First-principles data

compound & space group & case & theory & remark & electron affinity [eV] \\
\hline
SrSn2Se3 & P-3m1, trigonal & (10-10) face, 7.4 Å film & r²SCAN & - & 4.35 \\
CaPb4S5 & Immm, orthorhombic & (001) face, 10.4 Å film & SG4 & - & 3.60 \\
nickel selenide & P6_3/m, hexagonal & (0001) face, 3.7 Å film & r2SCAN+rVV10 & - & 5.03 \\
SnGe3Se3Te & Cm, monoclinic & (010) face, 10.1 Å film & HSE & - & 3.90 \\
CsPdBr3 & C2/c, monoclinic & (110) face, 6.3 Å film & GGA-PBEsol & - & 3.94 \\
scandium dioxide & C2/m, monoclinic & (010) face, 10.1 Å film & r2SCAN+D3(BJ) & - & 1.53 \\
InAl2NAs2 & P3m1, trigonal & (11-20) face, 7.7 Å film & r2SCAN+rVV10 & - & 4.34 \\
Na2CN2 & C2/m & (100) surface, 7.1 Å film & SOGGA & - & 1.74 \\
AsO2 & Pnma & sheet, 1 layer & r2SCAN+D3(BJ) & - & 4.76 \\
Li4CaSb2 & R-3m, rhombohedral & (11-20) face, 9.3 Å film & HISS+SOC & - & 2.59 \\
AlBN2 & Pc, monoclinic & (010) face, 5.6 Å film & DFT-LDA & - & 2.72 \\
Li2TiN2 & P-3m1 & (11-20) surface, 4.6 Å film & GGA-PBEsol & - & 2.95 \\
Ca2PbI6 & P-31m & sheet, 3 layers & r²SCAN & - & 2.89 \\
HgF2 & Fm-3m & (110) surface, 3.9 Å film & vdW-DF & - & 5.86 \\
CsHgBrI2 & P2_1/m, monoclinic & (100) face, 7.8 Å film & r²SCAN & - & 3.23 \\
aluminum vanadate & C2/m, monoclinic & (001) face, 18.1 Å film & GGA-PBEsol & - & 4.93 \\
HgGa2Se2 & - & (010) film, about 9 Å thick ({11-20} on the underlying hexagonal axes), with S for the outermost Se & sX-LDA & - & 4.28 \\
Rb2LiCrI6 & - & thin (10-10)-oriented layer, about 14 Å thick (on the ordered crystal's own axes) & GGA-PBEsol & - & 3.99 \\
AuBiO2 & - & (001) film, about 12 Å thick (on the ordered crystal's own axes) & GGA-PBEsol & - & 3.41 \\
calcium metatantalate & C2/m, monoclinic & (010) face, 3.8 Å film & r²SCAN & - & 3.56 \\
copper germanium selenide & Cmc2_1, orthorhombic & (110) face, 11.7 Å film & r²SCAN & - & 4.39 \\
barium chromate & I4_1/amd, tetragonal & (110) face, 5.6 Å film & SCAN+rVV10 & - & 3.87 \\
Mg2CdN2 & I4/mmm, tetragonal & (110) face, 8.8 Å film & GGA-PBEsol & - & 3.78 \\
Li2TlCl3 & Immm, orthorhombic & (010) face, 10.2 Å film & r²SCAN & - & 2.44 \\
GaAlS2Se & Cm, monoclinic & (010) face, 7.5 Å film & HSE & - & 3.59 \\
MnSn2O2Cl2 & C2/m, monoclinic & 2D sheet, 1 layer & r²SCAN & not the ground state & 3.32 \\
C3NH5Br & P-1, triclinic & 2D sheet, 2 layers & rVV10 & - & 3.16 \\
Sr2MnTeO6 & I4/m, tetragonal & (100) face, 11.2 Å film & HSE & not the ground state & 4.40 \\
SrCoAsO6 & P312, trigonal & (11-20) face, 7.3 Å film & r2SCAN+rVV10 & - & 6.31 \\
Cs2RbGaF6 & Fm-3m, cubic & (110) face, 9.7 Å film & GGA-PBEsol & - & 1.83 \\
FrCuO & Cmcm, orthorhombic & (100) face, 6.1 Å film & HISS+SOC & - & 1.03 \\
HgZnSSe & P222_1, orthorhombic & (110) face, 4.1 Å film & GGA-PBEsol & - & 3.92 \\